| formula | functional | remark | rate per path of the adatom exchange mechanism with a surface-layer atom at 25 °C [s⁻¹] | rate per path of the adatom exchange mechanism with a surface-layer atom at 100 °C [s⁻¹] | rate per path of the adatom exchange mechanism with a surface-layer atom at 250 °C [s⁻¹] | rate per path of the adatom exchange mechanism with a surface-layer atom at 400 °C [s⁻¹] |
|---|---|---|---|---|---|---|
| single Mo adatom on the Cu_0.75Zr_0.25 top layer of Cu(100) | transition-state theory on r²SCAN+rVV10 | not checked against measurements; the adatom is metastable, as it's lower once it enters or rearranges the surface; functionals disagree on its spin; the added element's arrangement is assumed; the prefactor is assumed, and may be tenfold off; only a scale, as the barrier is under 3 kT | 6.2e+12 | 7.8e+12 | 1.1e+13 | 1.4e+13 |